| Crystal | Case | Method | Remark | Energy change on moving Y from the middle of the film to this layer (negative if favorable) [eV per Y] |
|---|---|---|---|---|
| a free-standing (-111) film of 6 cation layers cut from monoclinic (P21/c) Hf0.5Zr0.5O2 | Hf and Zr in alternate planes, with 2 H2O taken up on each face, doped with 2 Y for Hf and 1 O vacancy per 44 Å² cell, dopants in the second cation layer at the face with the higher vacuum level before doping | PBEsol on r²SCAN+rVV10 geometries | the same calculation in r2SCAN+rVV10 missed its lab check | -0.155 |
| isolated slab with 6 metal-atom layers built from bulk ferroelectric Pca21 HfO₂ in the (111) orientation | polarization along c, 1×2 surface cell, positive and negative polar surfaces bearing 2 OH⁻ and 2 H⁺ respectively, Y-doped (2 on Hf sites, with 1 O vacancy, per 90 Å² cell), dopants in the surface cation layer on the negative side | PBEsol on r²SCAN+rVV10 geometries | the same calculation in r2SCAN+rVV10 missed its lab check | -1.183 |